Crystal & Space group & Case & Theory & Surface energy per unit area [J/m^2] \\
\hline
Th2Ru3Ir3B4 & Imm2 & (110) surface & r2SCAN meta-GGA & 2.04 \\
YPd2 & Imma & (112) surface plane & r2SCAN meta-GGA & 1.20 \\